DFT results

formula; space group; theory; mean phonon frequency ⟨ω⟩ for Zn atoms [cm^-1]; mean phonon frequency ⟨ω⟩ for As atoms [cm^-1]; mean phonon frequency ⟨ω⟩ for F atoms [cm^-1]
ZnAsF5; C2/c; r2SCAN; 175; 215; 284